Computed values

At the r2SCAN level, Sr3LaAl8 in P3m1 shows an absorption of a small sphere in water (400 to 700 nm) of 16 μm²/μm³ and an absorption of a small sphere in water (700 to 1350 nm) of 5.2 μm²/μm³.